Calculated properties

rhombohedral Al3C in R-3m, No. 166 was studied in PET-OMat-S (machine-learned potential), where its cell volume per atom equals 13.6 Å^3/atom.
Within RPA@r2SCAN, orthorhombic Ir2RhAl3 in Cmmm, No. 65 is found to have a formation energy of -1.02 eV atom⁻¹.